DFT results

Q: What does r²SCAN+rVV10//rev-vdW-DF2 give for CH3* on Co/Si-terminated CoSi2(110) (remark: the same calculation in rev-vdW-DF2 missed its lab check on binding energies)?
A: The harmonic free energy of adsorption at 10 Pa (200 °C) is -0.97 eV, the harmonic free energy of adsorption at 10 Pa (300 °C) is -0.73 eV and the harmonic free energy of adsorption at 10 Pa (400 °C) is -0.49 eV.

Task: estimate the r2SCAN result for an O vacancy holding one H in amorphous InGaZnO4 (cooled at 3 K/ps) (charge -1, with H bonded to Zn at 1.66 Å, In at 2.12 Å, and 2.50 Å from the nearest O) (remark: a learned potential made the glass; this method's wavenumbers just missed their lab check).
Answer: highest harmonic wavenumber of H 1338 cm-1 and Bader charge of H -0.46 e

Task: estimate the rev-vdW-DF2 result for surface decomposition of AlH2Cl* to AlHCl* + H* on the Al termination of θ-CuAl2(001) (remark: this method puts whole depositions too far uphill).
Answer: reaction energy (each species adsorbed separately) 0.16 eV

Task: estimate the r²SCAN+rVV10 result for a ferroelectric Pca2_1 Hf0.5Zr0.5O2(001) film sandwiched between Ta-terminated TaN(111) electrodes under short-circuit conditions (8 cation planes thick, ordered alloy, rock-salt TaN strained to fit the film, abrupt single-domain model, polarization counted from cubic fluorite, polarized from bottom to top, with one O vacancy in the outermost layer at the top interface, one per 79 Å², neutral cell) (remark: not checked against measurements; an electrode reconstructed).
Answer: distance from the emptied site to the nearest Zr (after relaxation) 2.02 Å, distance from the emptied site to the nearest Ta (after relaxation) 2.26 Å, distance from the emptied site to the nearest O (after relaxation) 2.66 Å and distance from the emptied site to the nearest Hf (after relaxation) 2.20 Å

Task: estimate the RPBE//rev-vdW-DF2 result for CH3NH(ads) → CH2NH(ads) + H(ads) on the Mo(110) surface (remark: not checked against measurements).
Answer: reaction energy (each species adsorbed separately) -0.38 eV

Q: What does scalar-relativistic MP2 give for an isolated system of one neutral niobium atom and one neutral ruthenium atom (lowest-energy electronic solution found, vs. two non-interacting atoms) (remark: not checked against measurements; far from CCSD(T), as second order isn't enough)?
A: The interaction energy (1.4 Å apart) is 13.22 eV, the interaction energy (1.5 Å apart) is 2.862 eV and the interaction energy (1.6 Å apart) is -3.375 eV.

Task: estimate the HSE06 (partly with r²SCAN force constants) + T-matrix and Boltzmann transport result for interstitial As in diamond cubic Si [Fd-3m] (charge +1, no free-carrier scattering, 1e20 defects/cm³, 300 K, relaxation-time approximation) (remark: the same calculation in r2SCAN missed its lab check on dopants that give free carriers; from a small supercell, whose images affect the defect strongly).
Answer: phonon frequency (below which 50% of the heat is carried) 1.1 THz and phonon mean free path (below which 50% of the heat is carried) 2200 nm

Q: What does harmonic transition-state theory on r²SCAN+rVV10//rev-vdW-DF2 give for the loss of one Cl atom from adsorbed Al(CH3)ClF to the Al/Rh-terminated RhAl(110) surface, leaving Al(CH3)F* and Cl* (remark: the same calculation in rev-vdW-DF2 missed its lab check on barriers)?
A: The log10 of the forward rate constant in s⁻¹ (200 °C) is 10.9, the log10 of the forward rate constant in s⁻¹ (300 °C) is 11.2, the log10 of the forward rate constant in s⁻¹ (400 °C) is 11.4, the log10 of the backward rate constant in s⁻¹ (300 °C, per site at unit coverages) is 10.1 and the log10 of the reaction probability per collision from the gas (300 °C) is 0.0.

Q: What does ωB97X-D3(BJ) give for gaseous SnCl4(NH3)⁺ (doublet, cation of: amminetetrachlorotin)?
A: The shortest Sn-Cl distance (center to ligand) is 2.253 Å, the longest Sn-Cl distance (center to ligand) is 2.506 Å, the Sn-N distance is 2.227 Å, the smallest Cl-Sn-Cl angle is 66 degrees, the largest Cl-Sn-Cl angle is 122 degrees and the smallest Cl-Sn-N angle is 90 degrees.

Task: estimate the HSE06 on r²SCAN geometries result for an O atom (bonded to 2 In and 2 Ga; to 1 In and 2 Ga without the defect; 3.17 Å from the defect) at an O vacancy holding one H (charge -1; as H on metal; the missing O was bonded to 4 Ga; nearest metals Ga at 1.7 Å, Ga at 2.0 Å, Ga at 2.2 Å, Ga at 2.2 Å and Ga at 3.3 Å) in amorphous In-Ga mixed oxide with a molar In-to-Ga ratio of 1:2 (remark: such values missed their lab check; a learned potential made the glass; it may ionize in a larger cell; metals trap two of the electrons, and in HSE06 such forms are almost never as stable as charge +1).
Answer: quadrupole coupling C_Q of ¹⁷O 4.38 MHz

Task: estimate the r²SCAN + Landauer transport result for the D022 Al3Ti(112) / 7.3 O atoms per nm² / D022 Al3Ti(112) junction (aligned leads with parallel close-packed rows, layers given bottom to top) (remark: this method missed its lab check on sharp joins of pure metals; an idealized interface; it has moments that may be an artifact; a lower structure may exist).
Answer: specific resistance 1.80 fΩ m², mean electron reflection probability 48.2 % and Landauer conductance per area 0.2673 ×10¹⁵ S/m²

Q: What does ωB97M-V//ωB97X-D3(BJ) give for the gas-phase dissociative electron attachment e⁻ + InF3(NHMe2) → InF2(NHMe2) + F⁻ (remark: not checked against measurements)?
A: The thermochemical threshold energy at 0 K is 1.50 eV.

Q: What does LC-ωPBE-D3(BJ)/SMD//B3LYP-D4 give for the oxidation of the germanium model compound Ge(GeH3)2F–GeH3 at its Ge–Ge bond by the HO2⁻ anion in water (stepwise oxidation mechanism, 3 additional explicit waters, etchant concentration 1 mol/L) (remark: this method missed its lab check; ωB97M-V's barriers for Ge and SiGe are far above those from measured etch rates)?
A: The Gibbs energy barrier at 25 °C (largest rise from the reactants or any minimum reached first) is 108.2 kJ/mol and the log10 of the Eyring rate per bond in s⁻¹ (25 °C, 1 mol/L of etchant) is -6.2.

Q: What does scalar-relativistic CCSD(T) give for an isolated system of one neutral xenon atom and one neutral thallium atom (lowest-energy electronic solution found, vs. two non-interacting atoms) (remark: not checked against measurements; less sure, as one determinant describes the pair poorly)?
A: The interaction energy (0.8 Å apart) is 957.0 eV.

Task: estimate the scalar-relativistic r²SCAN result for an isolated pair of neutral N and Ru atoms (lowest electronic state found, classical scattering by the repulsive part of the potential, by centre-of-mass energy) (remark: not checked against measurements).
Answer: momentum-transfer cross section (at 100 eV) 2.35 Å², momentum-transfer cross section (at 300 eV) 1.49 Å², momentum-transfer cross section (at 1000 eV) 0.752 Å² and momentum-transfer cross section (at 3000 eV) 0.336 Å²

Task: estimate the RPBE result for the L12 Al3Sc(111) / 11 atomic planes of N-terminated rock-salt TiN(111) / L12 Al3Sc(111) junction (bottom to top, 1:4:1 surface-cell matching, strain up to 2.3%, close-packed rows parallel, leads aligned) (remark: the same calculation in r2SCAN missed its lab check; an idealized interface).
Answer: work of adhesion (between the TiN and the upper Al3Sc) 3.64 J/m²

Task: estimate the rev-vdW-DF2//r²SCAN+rVV10 result for the reaction AlCH3(g) → AlCH3* (adsorption of a growth species) on adsorbate-free AlN(10-10) (in-plane supercell area 1.23 nm²) (remark: not checked against measurements).
Answer: adsorption energy (negative if bound) -2.75 eV

Q: What does PBE0-D3(BJ)//ωB97X-D3(BJ) give for the gas-phase dissociative electron attachment e⁻ + SnF(dmamp) → Sn(dmamp)⁻ (rearranged) + F (dmamp: 1-dimethylamino-2-methyl-2-propoxo) (remark: not checked against measurements)?
A: The thermochemical threshold energy at 0 K is 4.85 eV.

Task: estimate the transition-state theory on rev-vdW-DF2//r²SCAN+rVV10 result for the reaction Ru(EtCp)2 → C14H17Ru* + H* (by C-H scission; Ru(EtCp)2 = bis(ethylcyclopentadienyl)ruthenium) at a full inhibitor layer of ethanol (bound by EtOH → C2H5O* + ½ H2; 5.4 per nm²) on bare Co(0001) slab (1.47 nm² surface unit cell, gas-phase pressure of 10 Pa) (remark: not checked against measurements; a product has no bond to the surface, and might desorb; an unconfirmed saddle; the inhibitors move aside, over an unknown barrier; with estimated vibrations).
Answer: log10 of the reverse rate constant in s⁻¹ (250 °C) 6.1

Q: What does transition-state theory on optB88-vdW//r²SCAN+rVV10 give for the reaction O-H* + Hf(MeCp)2Me(OMe) → O-Hf(MeCp)2Me* + MeOH (Hf(MeCp)2Me(OMe) = methoxo(methyl)bis(methylcyclopentadienyl)hafnium) at a full inhibitor layer of (dimethylamino)trimethylsilane (bound by SiMe3(NMe2) + H* → SiC3H9* + C2H7N; 2.8 per nm²) on amorphous SiO2 surface with an OH density of 4.1 nm⁻² (1.45 nm² surface unit cell, gas-phase pressure of 10 Pa) (remark: not checked against measurements; a higher saddle may lie on the way; a spectator ligand has slipped on or left its metal; one patch of a glass that a learned potential made; the slab has a lower form; with estimated vibrations)?
A: The log10 of the reverse rate constant in s⁻¹ (250 °C) is 11.4.

Q: What does r²SCAN ΔSCF on HSE06 geometries give for a Si atom (bonded to 2 O at 1.59 to 1.73 Å and 2 Si at 2.39 to 2.42 Å; 0.3 Å into the Si from the interface) in a stack of Al2O3-on-silicon system with (001) substrate orientation (remark: atoms' shifts narrowly missed their lab check; one small model of the interface; the frozen core made Si's shifts 12% too large in test molecules)?
A: The core-level Si 2p binding-energy shift (relative to the mean line inside the Si) is 1.82 eV.

Task: estimate the PBEsol result for rock salt ZnO with Na on 25% of the cation sites and Ga on 25% of the cation sites (stress-free, one quasi-random Zn24Na12Ga12O48 cell) (remark: the same calculation in r2SCAN+rVV10 missed its lab check).
Answer: energy relative to the wurtzite phase 4.1 meV per formula unit

Task: estimate the rev-vdW-DF2 result for gaseous Sr(C14H23)2(thf) (C14H23 has SMILES CC(C)c1cc(C(C)C)c(C(C)C)[cH-]1) (from the crystal with space group C2/c, 2 formula units per primitive cell).
Answer: dipole moment 6.26 D, mean Sr-O bond length 2.589 Å and mean Sr-C bond length 2.820 Å

Task: estimate the a collision-limit estimate on ωB97M(2)//PBE0-D3(BJ) result for the gas-phase reaction AsH2(OH) → AsH2 + OH (remark: not checked against measurements).
Answer: log10 of an upper bound on the high-pressure rate constant in s⁻¹ (200 °C) -18.4, log10 of an upper bound on the high-pressure rate constant in s⁻¹ (300 °C) -12.1 and log10 of an upper bound on the high-pressure rate constant in s⁻¹ (400 °C) -7.7